formula & symmetry & case & method & relative coherence contribution to the lattice thermal conductivity at 300 K (BTE, r2SCAN, one element's mass changed) [%] & four-phonon contribution to the total scattering rate of heat-carrying phonons at 300 K with one element's mass modified (BTE, r2SCAN) [%] & Λ$_{50}$ at 300 K (phonon BTE, r2SCAN, mass of one element changed) [nm] & r2SCAN phonon thermal conductivity in the a direction at 300 K from Boltzmann transport theory with one element's mass artificially altered [W m-1 K-1] & b-axis lattice thermal conductivity at 300 K (BTE, r2SCAN) with the atomic mass of one element changed [W m-1 K-1] & c-axis lattice thermal conductivity at 300 K from the Boltzmann transport equation in r2SCAN with the atomic mass of one element altered [W m-1 K-1] \\
\hline
painite (CaAl$_{9}$ZrO$_{18}$B) & - & temperature: 300, mass of: Al, mass: 69.7 & Boltzmann equation in r2SCAN, with Al's mass set to 69.7 & 15.20 & 5.1 & 53.1 & 4.86 & 4.86 & 7.25 \\
orthorhombic PtNa$_{2}$O$_{2}$ & Immm, no. 71 & temperature: 300, mass of: Na, mass: 85.5 & Boltzmann equation in r2SCAN, with Na's mass set to 85.5 & 1.16 & 21.1 & 26.6 & 25.51 & 6.81 & 5.39 \\
MgZnTeSe & R3m & temperature: 300, mass of: Mg, mass: 114.8 & Boltzmann equation in r2SCAN+rVV10, with Mg's mass set to 114.8 & 0.72 & 14.1 & 102.7 & 11.20 & 11.20 & 8.35 \\
hexagonal La$_{2}$O$_{2}$S & - & temperature: 300, grain: 20, mass of: S, mass: 8.0 & Boltzmann equation in r2SCAN, with S's mass set to 8 & 1.00 & 3.0 & 79.6 & 12.35 & 12.35 & 9.07 \\
NaSmTe2 & R-3m & temperature: 300, mass of: Te, mass: 79.0 & Boltzmann equation in r2SCAN, with Te's mass set to 79 & 6.00 & 15.0 & 13.9 & 2.35 & 2.35 & 0.95 \\
monoclinic GaLa$_{2}$N$_{3}$ & C2/c, no. 15 & temperature: 300, mass of: La, mass: 87.6 & Boltzmann equation in r2SCAN, with La's mass set to 87.6 & 17.67 & 8.4 & 26.2 & 3.04 & 3.01 & 3.23 \\
orthorhombic Zn$_{3}$K$_{2}$SiAs$_{4}$ & C222, no. 21 & temperature: 300, grain: 50, mass of: Zn, mass: 16.0 & Boltzmann equation in r2SCAN, with Zn's mass set to 16 & 13.93 & 14.9 & 8.5 & 2.44 & 0.77 & 2.42 \\
ZnInGaO4 & R3m & temperature: 300, mass of: In, mass: 52.0 & Boltzmann equation in r2SCAN, with In's mass set to 52 & 1.18 & 5.7 & 104.1 & 23.88 & 23.88 & 13.99 \\
tetragonal Ga$_{4}$SiSb$_{2}$Te & I-42m, no. 121 & temperature: 300, mass of: Si, mass: 72.6 & Boltzmann equation in r2SCAN+rVV10, with Si's mass set to 72.6 & 0.76 & 10.2 & 126.9 & 13.42 & 13.42 & 12.46 \\
Zn3GaAlO6 & R3m & temperature: 300, mass of: Ga, mass: 114.8 & Boltzmann equation in r2SCAN, with Ga's mass set to 114.8 & 2.40 & 6.7 & 32.8 & 14.62 & 14.62 & 8.90 \\
chalcopyrite GaCuTe$_{2}$ & - & temperature: 300, mass of: Te, mass: 79.0 & Boltzmann equation in r2SCAN, with Te's mass set to 79 & 1.48 & 11.9 & 273.7 & 10.12 & 10.12 & 10.37 \\
tetragonal Ga$_{2}$GeO$_{5}$ & I4$_{1}$/amd, no. 141 & temperature: 300, mass of: Ge, mass: 28.1 & Boltzmann equation in r2SCAN, with Ge's mass set to 28.1 & 16.17 & 17.7 & 6.9 & 5.50 & 5.50 & 2.30 \\